Simulation summary

* Cu1 Ga1 S1 Te1 (space group Cc): HSE06 calculated least direct gap 1.65 eV, calculated band gap with spin-orbit coupling 1.57 eV, density 5.30 g/cm³, energy above competing phases 39 meV/atom
* RbLiMgS2 (space group I-4m2): HSE06 calculated least direct gap 4.41 eV
* rock-salt ZnO: HSE06 calculated least direct gap 3.96 eV [lab value: ZnO (wurtzite, P63mc): band gap = 3.2 eV]
* Rb2Sb2Te5 (space group P-1): HSE06 calculated least direct gap 1.03 eV